Calculated properties

Crystal & Space group & Case & Theory & Remark & Result \\
\hline
diffusion of the Ni vacancy along the Σ7 (321)[-111] symmetric tilt grain boundary in CsCl-type NiAl & - & - & r2SCAN meta-GGA & not checked against measurements & segregation energy from the same defect in bulk NiAl (negative if bound) -0.09 eV \\
P_Rh substitutional defect 0.5 Å beneath the Si-terminated MnP-type RhSi(011) surface & - & axes b < a < c, P relaxes off the site & RPBE on rescaled rev-vdW-DF2 geometries & the same calculation in rev-vdW-DF2 missed its lab check on pure metals & substitution energy (P taken from gaseous PH3 minus 3/2 H2, Rh returned to solid Rh) 1.73 eV \\
ordered Ge$_{0.25}$Si$_{0.75}$ & #115 & Co dopant on a Ge site, an ordered alloy & r2SCAN with HSE06 band edges & such peaks were too low in GaN; this method missed its lab check on levels & emission peak if radiative (hole capture at charge -1) 0.53 eV \\
zinc-blende SiC & - & O dopant on a C site, 3C polytype, charge +1, spin 1/2, about Td symmetry, nucleus: Si with 3 C at 1.84 Å and 1 O at 2.02 Å, with the most spin, mean of 4 alike & PBEsol on HSE06 geometries & the cell is far too small for this state; the isotropic part lacks core polarization & isotropic ²⁹Si hyperfine coupling a -7.16 MHz; axial ²⁹Si hyperfine coupling b (A∥ = a + 2b) -4.76 MHz \\
near-surface H out-diffusion in Ir(111) & - & the most weakly bound atom of an adsorbed layer of 10.3 H atoms/nm² (6 per cell), with the others left on the surface, from its most stable site up to 2.15 Å deep to that on the surface & BEEF-vdW on rescaled rev-vdW-DF2 geometries & not checked against measurements; metastable, as a structure with another adatom moved lies lower; a lower route may have been missed; the saddle leads to a state with another adatom moved & overall barrier (without zero-point energy) 0.03 eV \\
surface step CH$_{3}$CCCCH$_{2}$(ads) → CH$_{2}$CCCCH$_{2}$(ads) + H(ads) on CsCl-structured RuSi(110) with mixed Ru/Si termination & - & - & rev-vdW-DF2 & this method missed its lab check & activation barrier from the adsorbed reactant 0.78 eV \\
oxidation of the Si-Ge bond in the SiGe cluster model SiH$_{2}$F-GeH$_{3}$ by aqueous peracetic acid & - & 3 further explicit waters, etchant at 1 mol/L, multistep oxidation & r2SCAN-D4/SMD//B3LYP-D4 & this method missed its lab check; the change with temperature is unreliable; ωB97M-V's barriers for Ge and SiGe are far above those from measured etch rates & log10 of the Eyring rate per bond in s⁻¹ (80 °C, 1 mol/L of etchant) 7.0 \\
WC & #187 & migration of the H interstitial, no tunneling, in the fastest direction, along [001] & RPBE + harmonic transition-state theory on rescaled r2SCAN geometries and vibrations & not checked against measurements & log10 of the diffusivity in m²/s (100 °C) -12.1; log10 of the diffusivity in m²/s (400 °C) -9.1; log10 of the diffusivity in m²/s (800 °C) -7.7; activation energy of diffusion (Arrhenius slope at 400 °C) 0.51 eV; log10 of the diffusion prefactor D0 in m²/s (400 °C) -5.3 \\
Mo((CH3)3CNH)((CH3)3CN)(NH3) adsorbed on Mo/N-terminated β-Mo2N(001) & - & - & rev-vdW-DF2 & the program warned about an electronic state & net Bader charge on the adsorbate -0.38 e; work function change on adsorption (one adsorbate per 1.62 nm²) -1.14 eV; highest harmonic wavenumber of the adsorbate 3427 cm-1 \\
dissociation step *CH$_{3}$C(C)C(C)(CH$_{3}$)O → *CH$_{3}$C(C)C(CH$_{3}$)O + *C on the (0001) facet of Ru & - & - & optB88-vdW//rev-vdW-DF2 & not checked against measurements & reaction energy (each species adsorbed separately) -0.62 eV \\
isolated neutral Li–Lu atom pair & - & lowest electronic state found, relative to the separate atoms & scalar-relativistic LDA & not checked against measurements & interaction energy (0.125 Å apart) 9024.9 eV; interaction energy (0.15 Å apart) 6460.2 eV; interaction energy (0.2 Å apart) 3582.6 eV; interaction energy (0.25 Å apart) 2162.2 eV; interaction energy (0.3 Å apart) 1400.6 eV; interaction energy (0.35 Å apart) 953.5 eV \\
additional potassium atom in an a-C:H matrix with 36 atomic percent hydrogen & - & charge +1, mean over cells' lowest sites & r2SCAN meta-GGA & this method missed its lab check; the glass is a bond-switching model & distance from K to its nearest atom 2.65 Å \\
gas-phase reaction [ZnClI]2 → 2 ZnClI & - & - & ωB97M-V//PBE0-D3(BJ) & not checked against measurements & dissociation enthalpy at 298 K 88.8 kJ/mol; Gibbs energy of reaction at 298 K and 1 bar 44 kJ/mol; Gibbs energy of reaction at 500 K and 1 bar 12 kJ/mol; Gibbs energy of reaction at 700 K and 1 bar -20 kJ/mol \\
monoclinic HfO2 & P21/c & interstitial Ta, charge -2, spin 1/2, about C1 symmetry, nucleus: Hf with 7 O at 2.04 to 2.28 Å, 3.5 Å from the atom with the most spin & PBEsol on HSE06 geometries & hardly checked against measurements for such a metal; this charge is never the stable one; the orbital term is left out, and may be large; the isotropic part lacks core polarization & isotropic ¹⁷⁷Hf hyperfine coupling a -5.88 MHz; axial ¹⁷⁷Hf hyperfine coupling b (A∥ = a + 2b) -0.81 MHz \\
amorphous WO$_{3}$, OH coverage 4.1 nm⁻² (native WOx model) & - & butanethiol adsorbed, 1.46 nm² cell & transition-state theory on ωB97M-V//r2SCAN+rVV10 & not checked against measurements; one patch of a glass that a learned potential made & Arrhenius activation energy of molecular desorption (250 °C) 0.74 eV; log10 of the rate constant of molecular desorption in s⁻¹ (150 °C) 8.4; log10 of the rate constant of molecular desorption in s⁻¹ (250 °C) 10.1; log10 of the rate constant of molecular desorption in s⁻¹ (350 °C) 11.3; log10 of the rate constant of molecular desorption in s⁻¹ (450 °C) 12.0 \\
a single Ir adatom on graphene & - & - & r2SCAN+rVV10 & - & distance to the nearest C atom (at the easiest hop's saddle) 2.02 Å; height above the clean surface's outermost atom (at the easiest hop's saddle) 2.01 Å; Bader charge (at the easiest hop's saddle) 0.12 e; magnitude of its Hirshfeld spin moment (at the easiest hop's saddle) 0.85 μB \\
N_O in amorphous In-Ga-Zn-O (In:Ga:Zn = 5:1:3) & - & at an O site originally bonded to Zn at 1.91 Å, Zn at 1.98 Å, In at 2.16 Å, In at 2.23 Å & HISS & a learned potential made the glass; not checked against measurements, and a related check on crystals missed; a single hole may be bound too weakly; one site in one model & transition level below conduction band (+1/0) 0.82 eV; transition level below conduction band (0/-1) 1.68 eV; transition level above valence band (+1/0) 2.14 eV; transition level above valence band (0/-1) 1.28 eV \\
gas-phase reaction Al(CH3)I2 → AlI + CH3I & - & - & r2SCAN-D4//PBE0-D3(BJ) & the same calculation in ωB97M-V missed its lab check on main-group barriers; the program warned about an electronic state & activation enthalpy at 298 K (one step) 367.5 kJ/mol \\
zinc-blende GaP & F-43m & interstitial Fe & r2SCAN with HSE06 band edges & a lower state may be missing & zero phonon line (hole capture at charge 0) 1.37 eV; relaxation energy (hole capture at charge 0) 0.45 eV; emission width at 300 K (hole capture at charge 0) 0.36 eV \\
breaking of the silicon-silicon bond in SiH$_{2}$(OH)-SiH$_{3}$ (a molecular model of silicon) by HF under aqueous conditions & - & 3 further explicit waters, etchant at 1 mol/L, associative path & ωB97M-V/SMD//B3LYP-D4 & this method missed its lab check; in ωB97M-V/SMD it lies below a neighboring minimum, so is no barrier from that side & Gibbs energy of the first transition state relative to the separated reactants (Si-F forms and 2 H transfers, 25 °C) 54.3 kJ/mol; Gibbs energy of the third transition state relative to the separated reactants (3 H transfers, 25 °C) 71.3 kJ/mol \\
the gas-phase ion-pair formation e⁻ + BCl2(OiPr) → BCl(OiPr)⁺ + Cl⁻ + e⁻ & - & - & r2SCAN-D4//ωB97X-D3(BJ) & not checked against measurements & thermochemical threshold energy at 0 K 7.84 eV \\
gaseous BH2(SiH3)⁺ & - & doublet, cation of: (silyl)borane & ωB97X-D3(BJ) & - & B-H distance (center to ligand) 1.180 Å; B-Si distance 2.053 Å; H-B-H angle 136 degrees; smallest H-B-Si angle 102 degrees; largest H-B-Si angle 118 degrees \\
clean Si(001)-2x1 & - & reaction P(SiH3)3(g) → P(SiH3)2* + SiH3* (dissociative adsorption; the two halves go to the two atoms of one dimer) at whichever two nearby dimer atoms give the lowest path (bare Si and bare Si), 2.36 nm² cell & transition-state theory on rev-vdW-DF2//r2SCAN+rVV10 & r2SCAN+rVV10 missed its lab check on barriers; a lower path may exist & log10 of the rate constant of crossing the barrier in s⁻¹ (from the adsorbed state, 400 °C) 10.1; log10 of the rate constant of crossing the barrier in s⁻¹ (from the adsorbed state, 600 °C) 10.8; log10 of the rate constant of crossing the barrier in s⁻¹ (from the adsorbed state, 800 °C) 11.2; log10 of the rate constant of crossing the barrier in s⁻¹ (from the adsorbed state, 1000 °C) 11.5 \\
gas-phase reaction AsEt2 → AsEt + Et & - & - & r2SCAN-D4//PBE0-D3(BJ) & - & bond dissociation enthalpy at 298 K 222.7 kJ/mol \\